Compound & Space group & System & Theory & Remark & Result \\
\hline
MgSc4C2S & P-6m2 & (11-20) surface, 5.0 Å film & DFT-HSE06 & doubtful: it includes the strain energy of another functional's geometry & surface energy 1.64 J/m^2 \\
Al5GaAs4Sb2 & Cm & - & DFT-HSE06 & - & calculated bandgap energy 0.40 eV \\
LuYO3 & Cm & Ti-on-Lu substitution (TiLu) (site 2 of 3), 1/6 substitution & DFT-HSE06 & - & a-axis length 13.80 Å; cell parameter along the b axis 3.424 Å; lattice constant c 8.428 Å; average nearest-neighbor distance at the 6-coordinate dopant site 2.157 Å; change in cell volume per atom -1.608 % \\
WMo3Se5Te3 & Pm & I substituting for Te (site 2 of 3), 1 in 6 & HSE06+D3(BJ) & - & substitution energy 0.96 eV \\